Computed values

Within DFT (PBEsol), rhombohedral MgScAlO4 in R3m (under an applied pressure of 4 GPa) is found to have an atomic volume of 11 Å³ per atom.
Within DFT (PBE), monoclinic Ge2Bi2S2Te3 in Cm (remark: doubtful) is found to have an electron effective mass of 0.20 m0.
Within DFT (PBEsol), a 2D slab of molybdenum ditelluride (+1.6% equibiaxial in-plane strain) is found to have a DOS within ~0.2 eV of EF of 0.240 states/eV per atom, a strain energy per atom of 6.607 meV per atom and an average in-plane stress σ2D (+ tensile, − compressive) of 1.895 N/m.
orthorhombic ordered Hf0.25Ti0.75Si2 in Pmm2 was studied in SCAN, where its DOS within ~0.4 eV of EF equals 0.246 states/eV per atom.